First-principles data

DD-PBE0 run on Li5PTe in P4/mmm finished: calculated E_g^dir = 2.540 eV
PET-OMAD-S (machine-learned potential) run on In3AlN2Sb2 in Cm finished: incompressibility = 63 GPa
DFT (PBEsol) run on Ag3AsSe4 in P-43m finished: enthalpy of formation = 0.01 eV atom⁻¹
PBEsol+DMFT run on 1T-NiTe2 finished: largest persistent d-electron local moment in the paramagnet = 0.073 Bohr magnetons, largest instantaneous d-shell moment m_inst = 0.998 Bohr magnetons, quasiparticle mass renormalisation = 1.133